Simulation summary

crystal & space group & system & experiment & method & remark & result \\
\hline
TlTaSe3 & Pnma & (010) surface, 3.6 Å film & - & DFT-r2SCAN & - & ionisation energy 6.24 eV \\
CsRbO & R3m, no. 160 & - & - & DFT-r2SCAN & doubtful: it relaxed to a cell whose proportions differ from the given one's by over 8% & orientationally averaged effective hole mass (harmonic average) 4.686 m_e; G$_{VRH}$ 5.04 GPa; Hill Young's modulus E$_H$ 12.81 GPa; stiffness matrix element C11 25.77 GPa; stiffness matrix element C12 8.57 GPa \\
LaYBi & I4/mmm & (100) surface, 8.9 Å film & - & HSEsol+SOC & - & E$_{vac}$ − E$_F$ 3.12 eV \\
TiAl$_5$ & C2/m, no. 12 & Ge$_{\mathrm{Al}}$ (site 1 of 3), 1/30 substitution & - & r2SCAN+SOC & - & DOS near E$_F$ (about ±0.4 eV) 0.576 states/eV per atom \\
TeSe (0 0 1) & P2$_1$2$_1$2$_1$, no. 19 & 5.6 Å thick layer & bulk Se0.5Te0.5 (alloy, P3121): optical gap 0.75 eV (approximate, nominal composition, optical absorption) & HSE12s & - & calculated direct band gap 1.538 eV \\
Sn$_2$GeSi$_4$C$_3$ & Cm, no. 8 & - & - & DFT-PBEsol & - & DOS near E$_F$ (about ±0.4 eV) 0.186 states/eV per atom \\
Y$_4$Zn$_3$Sn (10-10) & R-3m, no. 166 & 5.8 Å thick layer & - & DFT-HSE06 & - & E$_{vac}$ − E$_F$ 3.39 eV \\
SrAu$_2$SiSe$_4$ (1 0 0) & I222, no. 23 & 6.6 Å thick layer & - & r2SCAN+D4 & - & surface energy σ 0.44 J/m^2 \\
Rh$_4$PdGa$_5$ (1 0 1) & P4/mmm, no. 123 & 11.6 Å thick layer & - & mBEEF & - & DOS near E$_F$ (about ±0.2 eV) 0.449 states/eV per atom \\
Mg$_2$RhAl$_4$Ge$_2$ & C2/m, no. 12 & Zn$_{\mathrm{Al}}$, 1/16 substitution & - & BLYP & doubtful: it includes the strain energy of another functional's geometry & substitutional energy 0.25 eV \\
MgHg3S3Se & R3m & - & - & B3LYP & - & calculated maximum gap around the Fermi energy 0.745 eV; calculated HOMO-LUMO gap 0.745 eV \\
Sc$_6$MnAs$_2$ (10-10) & P-62m, no. 189 & 18.7 Å thick layer & - & DFT (LDA) & - & DOS near E$_F$ (about ±0.2 eV) 0.836 states/eV per atom \\
Ag$_2$Al$_6$AsP$_3$Te$_4$ & Fmm2, no. 42 & - & - & DFT-HSE06 & - & calculated band gap 1.30 eV \\
Nb$_3$Mo$_{13}$ & Amm2, no. 38 & Re$_{\mathrm{Mo}}$ (site 6 of 7), 1/26 substitution & - & OFR2 & doubtful: it includes the strain energy of another functional's geometry & substitutional energy -0.09 eV \\
WNi$_9$Sn$_2$ & P4/mmm, no. 123 & Cd$_{\mathrm{Sn}}$, 1/8 substitution & - & DFT-HSE06 & - & DOS near E$_F$ (about ±0.4 eV) 0.511 states/eV per atom \\
CoGaGe & P4/nmm & - & - & SevenNet-0 (machine-learned potential) & - & bulk modulus B$_0$ 123 GPa \\
AgP2VS6 & P2/c & - & - & optB88-vdW & not the ground state & DOS near E$_F$ (about ±0.4 eV) 0.269 states/eV per atom; spin polarisation near the Fermi level 67.84 %; highest spin moment of any atom 1.838 Bohr magnetons \\
Sc$_4$CS$_3$ (1 0 0) & I4/mmm, no. 139 & 5.0 Å thick layer & - & DFT-HSE06 & doubtful: it includes the strain energy of another functional's geometry & surface energy σ 0.63 J/m^2 \\
AgSnAsTe3 & P21/m & - & - & DFT-PBEsol & - & G$_{VRH}$ 18.31 GPa; Hill Young's modulus E$_H$ 47.40 GPa; Poisson's ratio (Voigt–Reuss–Hill average) 0.294 \\
Y$_5$Zr$_3$N$_8$ & R-3m, no. 166 & v$_{\mathrm{Y}}^{0}$ (site 2 of 3), 32 atoms per supercell, pure elements as reference & - & SevenNet-0 (machine-learned potential) & - & energy of formation 4.00 eV \\
V$_3$Pt$_5$ & Amm2, no. 38 & - & - & BEEF-vdW & doubtful: it includes the strain energy of another functional's geometry & formation energy per atom -0.43 eV atom⁻¹ \\
YZrHCl & R3m & - & - & DFT-PBEsol & - & DOS near E$_F$ (about ±0.2 eV) 1.104 states/eV per atom; avg. Fermi velocity v$_F$ 1.518 10⁵ m/s \\
HfGe2Si3N8 & C2/m & In substituting for Si (6-fold site), 1 in 6 & - & DFT-PBEsol & - & substitutional energy 4.45 eV \\
Sn$_5$Ge$_3$Si$_4$ & P1, no. 1 & v$_{\mathrm{Si}}^{0}$ (next to 2 Si and 2 Sn), 24-atom supercell & - & DFT-r2SCAN & - & mean radial shift ⟨Δr⟩ of the defect's first neighbours (negative if inward) -0.591 angstrom; greatest distance moved by any host atom 2.162 angstrom \\